DFT results

ordered Sc0.8In0.2N [No. 12] by DFT-LDA -> theoretical minimum vertical band gap 1.274 eV
ordered Ge0.25Si0.75 [No. 10], (001)-plane biaxial strain: +2.4% by HSE06@PBE (remark: doubtful: the step to a band edge, which was taken from another method's bands, may not hold here) -> theoretical band gap 0.37 eV